Simulation summary

r2SCAN+U+rVV10 gives Cl$_6$Na$_2$TlV (space group P1, no. 1) a shortest V–Cl bond length of 2.40 Å, a shortest Na–Cl bond length of 2.70 Å and a shortest Tl–Cl bond length of 3.00 Å.
r2SCAN+rVV10 predicts that C$_{14}$H$_{11}$O$_4$Rb (space group C2/c, no. 15) has a hydrostatic pressure coefficient of the energy gap of -213 meV/GPa, a computed V(dE_g/dV) of 2.68 eV, a computed direct-gap volume deformation potential a$_V$ of 1.88 eV and an inverse volume compressibility of 12.6 GPa.
r2SCAN+rVV10 predicts that C8H20Ga2O2 (space group P-1) has an electron effective mass at 10° from c* of 0.66 mₑ, an electron effective mass at 16° from the normal to the bc plane of 0.72 mₑ and an electron effective mass at 16° from the b axis of 1.0 mₑ.
r2SCAN shifted to the HSE06 gap gives K$_2$O$_3$Os (space group P6$_3$/m, no. 176) a real part of the refractive index at 589 nm with the electric field perpendicular to c of 1.81 and a refractive index for 589 nm light polarised parallel to the c-axis of 1.70.
r2SCAN+rVV10 predicts that C18H30Cl2O2P2PtS2 (space group P-1) has a Bader partial charge averaged over Pt sites of 0.21 e, a Bader partial charge averaged over H sites of 0.07 e, a Bader partial charge averaged over C sites of -0.19 e, a Bader partial charge averaged over P sites of 2.12 e, a Bader partial charge averaged over O sites of -1.40 e and a Bader partial charge averaged over S sites of 0.27 e.
DFT-r2SCAN gives Cr2PdC (space group R3m) a Cr 3d orbital occupancy per atom of 4.9, an occupied Cr 3d band center relative to the Fermi level of -2.63 eV, a Pd 4d orbital occupancy per atom of 9.3, an occupied Pd 4d band center relative to the Fermi level of -3.08 eV, a C 2p orbital occupancy per atom of 3.3 and an occupied C 2p band center relative to the Fermi level of -4.74 eV.
DFT-r2SCAN predicts that UPt2Si2 (space group C2/m) has a DOS at E$_F$ with SOC of 0.61 per eV per atom.
DFT-HSE06 gives NiO$_7$P$_2$Zn (space group P2$_1$/c, no. 14) a computed E$_{gap}$ of 5.67 eV.
r2SCAN+U gives Fe$_2$KO$_6$ (space group P$\bar{1}$, no. 2) an electron DOS effective mass of 7.5 mₑ, an effective density of states for electrons at T = 300 K of 5.1e+20 per cm³, a CB1–CB2 separation within the CBM spin channel of 0.04 eV, a hole effective mass m$_h$* of 9.6 mₑ, an effective hole mass for density of states calculations of 12 mₑ and an effective valence band density of states (300 K) of 1.1e+21 per cm³.
r2SCAN+rVV10 gives I$_5$InTl$_2$ (space group Cm, no. 8) a Tl 6s orbital occupancy per atom of 2.0, a centroid of the occupied Tl 6s PDOS (E$_{VBM}$ = 0) of -4.12 eV, a Tl 6p orbital occupancy per atom of 0.8, an In 5s orbital occupancy per atom of 1.1, a centroid of the occupied In 5s PDOS (E$_{VBM}$ = 0) of -5.66 eV and an In 5p orbital occupancy per atom of 1.7.
r2SCAN+rVV10 gives KNa$_5$Te$_3$ (space group Cmcm, no. 63) a Bader partial charge averaged over K sites of 0.82 e, a Bader partial charge averaged over Na sites of 0.82 e and a Bader partial charge averaged over Te sites of -1.63 e.
DFT-HSE06 gives LiTl3U3S8 (space group R-3m) a computed direct band gap of 2.29 eV.
r2SCAN+rVV10 gives C30H26Cu3N4O10 (space group P-1) a net magnetization of 0.01 μ_B/atom.
DFT-HSE06 predicts that C$_{18}$H$_{12}$ClCu$_2$N$_4$O$_2$ (space group Ama2, no. 40) has a computed direct band gap of 2.81 eV.
r2SCAN+rVV10 gives PmSe$_4$Tl$_2$Y (space group P2/m, no. 10) a formation enthalpy of -1.60 eV/atom.
DFT-HSE06 gives InNaSe$_2$ (space group R$\bar{3}$m, no. 166) a computed E$_{gap}$ of 1.84 eV.
DFT-r2SCAN predicts that HfTiIn2 (space group P4/mmm) has an absolute value of eQV_zz/h at the titanium nucleus of 17.3 MHz, a highest pure quadrupole resonance frequency of titanium of 3.68 MHz, a principal EFG component V$_{zz}$ at the In site of -13.4 ×10²¹ V/m², an asymmetry parameter of the electric field gradient at In of 0.07, an absolute value of eQV_zz/h at the indium nucleus of 250 MHz and a highest pure quadrupole resonance frequency of indium of 41.6 MHz.
DFT-r2SCAN gives Hf$_3$N (space group R$\bar{3}$c, no. 167) a real part ε$_1$ of the complex permittivity for 633 nm light of 5.0 and an optical dielectric constant (imaginary part, 633 nm) of 18.
DFT-HSE06 predicts that I$_5$Rb$_2$V (space group Cm, no. 8) has a largest sphere-integrated V moment magnitude of 1.94 Bohr magnetons.
DFT-r2SCAN predicts that F$_6$NaTlZr (space group P$\bar{3}$1c, no. 163) has a Bader partial charge averaged over Na sites of 0.91 e, a Bader partial charge averaged over Tl sites of 0.93 e, a Bader partial charge averaged over Zr sites of 2.86 e and a Bader partial charge averaged over F sites of -0.78 e.
DFT-r2SCAN predicts that Ag$_2$BaMnS$_4$ (space group I222, no. 23) has a formation enthalpy of -0.91 eV/atom.
DFT-r2SCAN predicts that Ta6WMo5 (space group Immm) has a bulk modulus of 244 GPa.
DFT-r2SCAN gives Tb2RuGe2 (space group C2/m) a shear modulus of 55.4 GPa, a modulus of elasticity of 141 GPa, a Poisson's coefficient ν of 0.27, a crystallographic density D$_x$ of 9.04 g/cc, an inverse volume compressibility of 103 GPa and an A^U of 0.23.
r2SCAN+rVV10 gives HgCd2Te3 (space group Cc) an elastic constant C$_{44}$ of 11.7 GPa, an elastic constant C$_{55}$ of 11.7 GPa, an elastic constant C$_{66}$ of 15.6 GPa, an elastic constant C$_{15}$ of 5.5 GPa, an elastic constant C$_{25}$ of -5.6 GPa and an elastic constant C$_{35}$ of -0.1 GPa.